Calculated properties

monoclinic BaCa3Zn4Sn4 in C2/m by PBEsol (remark: doubtful: the cell and its end members may not have kept one structure) → ΔE_mix vs. P63/mmc BaZnSn and P63/mmc CaZnSn 6.051 meV atom⁻¹